Computed values

L21 Ir2MnGa was studied in r²SCAN, where its atomic volume equals 13.9 A^3/atom.

NdNiP2 (Pnma) was studied in r²SCAN, where its atomic volume equals 17.8 A^3/atom.